rhombohedral Cd2HfTiO6 (R3) was studied in PBEsol, where its atomic volume equals 12.4 Å³ per atom.

Within PBEsol, tetragonal Sc4WMn5 (P4/mmm) (AFM stacking of FM (110) layers) is found to have an atomic volume of 15.0 Å³ per atom.

Within r²SCAN, tetragonal Sc2FeGa4Sn2 (I4/mmm) (+1.5% (001) biaxial strain, out-of-plane dimension fixed) is found to have a strain energy of 5.048 meV/atom and an average in-plane stress (tensile positive) of 2.745 GPa.

cubic Cs2InBiI6 (Fm-3m) was studied in PBEsol (remark: doubtful: the gap is so narrow that the bands may be crossed or inverted), where its calculated smallest valence-to-conduction band gap at the same k-point equals 0.072 eV.